Calculations on a defect pair of Sc on the Si site and B on the C site (Sc_Si–B_C) in 4H-carborundum (4H polytype, charge -1, spin 1/2, on the hexagonal site of C and the quasi-cubic site of Si, about Cs symmetry, nucleus: Si with 4 C at 1.86 to 1.89 Å, 4.52 Å from the atom with the most spin, mean of 2 alike) with hybrid DFT (HSE06) (remark: the isotropic part lacks core polarization) yield an isotropic hyperfine constant a(²⁹Si) of -15.8 MHz and a ²⁹Si anisotropic hyperfine parameter b (with A∥ = a + 2b) of -2.27 MHz.

Calculations on Au on Si's site next to Ga on Si's site in diamond cubic Si (Fd-3m) (charge +1, spin 1/2, about Cs symmetry, nucleus: Si with 3 Si at 2.34 to 2.36 Å and 1 Au at 2.42 Å, with the most spin) with hybrid DFT (HSE06) (remark: the isotropic part lacks core polarization) yield an isotropic hyperfine constant a(²⁹Si) of -66.3 MHz and a ²⁹Si anisotropic hyperfine parameter b (with A∥ = a + 2b) of -29.5 MHz.